Calculated properties

Mg2Pt9Ni in P4/mmm by HSE06 => volume 14.7 Å³ per atom
orthorhombic Ga1 Hg2 Rb1 Te4 in I222, orthorhombic by HSE06 => electron effective mass 0.23 electron masses
rhombohedral B1 Ga4 N4 Sb1 in R3m, rhombohedral by r2SCAN => density 5.793 g/cm³, mean distance to the nearest neighbour 1.939 Å, lattice constant a 3.059 Å, lattice constant c 49.60 Å, mean distance from the N site to its 4 nearest neighbours 1.902 Å
Pt3Al5 in C2/m by EAM (force field) (remark: doubtful: it relaxed to a cell whose proportions differ from the given one's by over 8%; without LO-TO splitting) => highest zone-center phonon 319 cm⁻¹